Simulation summary

| Formula | System | Theory | Remark | Infrared intensity (per cell, field normal to the surface) [km/mol] |
|---|---|---|---|---|
| HfO2(-111) (monoclinic, hydroxylated, terminal OH 2.3/nm², bridging OH 2.3/nm²) | band of the bend of CH bonded to two C and Ru (mixed with the C-C stretch of CH bonded to two C and Ru; the 4th highest in wavenumber of 6 such; 2 modes per cell) at the reacting site after the step O-H* + RuCp2 → O-Ru(C5H5)* + CpH, in-plane cell area of 1.3 nm² | GGA-PBEsol | not checked against measurements; the product may have lower forms | 0.7 |
| Si(111)–OH at 100% coverage of the Si atop sites | band of the O-H stretch of OH bonded to Si (one mode per cell) at the reacting site after the step O-H* + MoO2Cl2 → O-MoO2Cl* + HCl, in-plane cell area of 1.2 nm² | r²SCAN+rVV10 | not checked against measurements; an idealized termination; the product may have lower forms | 12 |
| amorphous InGaZnO4 with a surface OH density of 6.9 nm⁻² | band of the Ga-O stretch of OH bonded to Ga (mixed with the bend of OH bonded to two Zn; the lower in wavenumber of 2 such; 2 modes per cell) at the reacting site before the step O-H* + WF6 → O-WF5* + HF, in-plane cell area of 1.2 nm² | r²SCAN+rVV10 | not checked against measurements; one small patch, and a learned potential made the glass | 25 |
| β-Si3N4(0001) with 6.0 NH2/nm² and 6.0 NH/nm² | band of the symmetric N-H stretch of NH2 bonded to Hf (one mode per cell) at the reacting site before the step N-Hf(NH2)(NMe2)2* + NH3 → N-Hf(NH2)2(NMe2)* + HNMe2 (earlier: Hf(NMe2)4 binds at N-H and loses NMe2 as HNMe2, then NH3 replaces the grafted group's NMe2 with NH2, releasing HNMe2), in-plane cell area of 1.5 nm² | rev-vdW-DF2 | not checked against measurements | 1.4 |
| α-cristobalite SiO2(101) surface with 4.9 single silanol groups per nm² | band of the O-H stretch of hydrogen-bonded OH bonded to Si and Zr (one mode per cell) at the reacting site after the step O-SiMe3* + ZrCl4 → O-ZrCl3* + SiMe3Cl (earlier: SiMe3(NMe2) binds at O-H and loses NMe2 as HNMe2), in-plane cell area of 1.6 nm² | rev-vdW-DF2 | not checked against measurements; the product may have lower forms | 0.1 |
| otherwise hydrogen-covered germanium (110) face | band of the bend of GeH bonded to three Ge (mixed with the Ge-B stretch of BH2 bonded to Ge; 7 modes per cell) at the reacting site after the step BH3(g) → BH2* + H* (at two bonded surface atoms (bare Ge and bare Ge)), in-plane cell area of 1.4 nm² | rev-vdW-DF2 | not checked against measurements; the product may have lower forms | 4.1 |
| GaN(10-10) with 1 ML NH2 atop surface Ga and 1 ML H atop surface N (one per site) | band of the antisymmetric Ga-N stretch of NH bonded to three Ga (mixed with the Ga-N stretch of NH2 bonded to Ga; 11 modes per cell), in-plane cell area of 1.0 nm² | GGA-PBEsol | not checked against measurements; less sure, as it couples to atoms that were held | 2.8 |
| bare molybdenum (110) substrate | band of the bend of CH bonded to two C and two Mo (mixed with the C-C stretch of CH bonded to two C and two Mo; C-C stretch of CH bonded to two C and Mo; the 5th highest in wavenumber of 7 such; one mode per cell) at the reacting site before the step C5H5* + H* → CpH (earlier: CpH dissociates at a bond to H), in-plane cell area of 1.1 nm² | rev-vdW-DF2 | not checked against measurements | 3.4 |
| bare iridium (111) substrate | band of the rock of CH3 bonded to C (mixed with the twist of CH2 bonded to C and Ir; twist of CH2 bonded to C and Zn; the highest in wavenumber of 3 such; 2 modes per cell) at the reacting site after the step ZnEt2 → ZnEt* + Et*, in-plane cell area of 1.0 nm² | rev-vdW-DF2 | not checked against measurements; the product may have lower forms | 0.0 |
| OH-terminated monoclinic ZrO2(-111) (4.5 bridging OH nm⁻²) | band of the Zr-O stretch of O bonded to Mo and three Zr (mixed with the Mo-O stretch of O bonded to Mo and three Zr; Zr-O stretch of O bonded to Mo and Zr; one mode per cell) at the reacting site after the step O-H* + MoO2Cl2 → O-MoO2Cl* + HCl, in-plane cell area of 1.3 nm² | GGA-PBEsol | not checked against measurements; the product may have lower forms; less sure, as it couples to atoms that were held | 1.4 |
| adsorbate-free (0001) surface of the α polymorph of Al2O3 | band of the antisymmetric N-C stretch of CH3 bonded to N (one mode per cell) at the reacting site after the step SiMe3(NMe2) → SiMe3* + NMe2*, in-plane cell area of 1.4 nm² | rev-vdW-DF2 | not checked against measurements; other bonds also changed, which the equation doesn't show; the product may have lower forms | 0.0 |
| bare Rh(111) | band of the in-plane vibration of H bonded to three Rh (the higher in wavenumber of 2 such; one mode per cell) at the reacting site before the step Cl* + H* → HCl (earlier: HCl dissociates at a bond to H), 1.0 nm² cell | rev-vdW-DF2 | not checked against measurements | 0.0 |